| crystal | symmetry | system | method | result |
|---|---|---|---|---|
| Zn3HgS4 | P-43m | - | revM11 | calculated electronic band gap 7.05 eV |
| KAuO2 | Cmcm, #63 | (001) biaxial strain, ε = -1.5% | DFT (r2SCAN) | softest optical mode frequency at q = 0 (negative if unstable) 76.58 cm-1; mean clamped-ion dielectric constant 3.559; n∞ (orientational average) 1.886 |
| SrCu2Sn2 | C2/m, #12 | +2% [001] uniaxial strain, lateral dimensions fixed | hybrid DFT (HSE06) | calculated electronic band gap 0.00 eV |
| Mo2C | P-3m1, #164 | - | SG4 | density of states within about 0.2 eV of the Fermi energy 0.473 states/eV per atom; average Fermi velocity 6.392 10⁵ m/s; direction-averaged Drude plasma frequency 6.580 eV; bare in-plane plasma frequency ωp,ab 6.045 eV; c-axis unscreened plasma energy 7.536 eV; direction-averaged ρλ 7.741 10⁻¹⁶ Ω m² |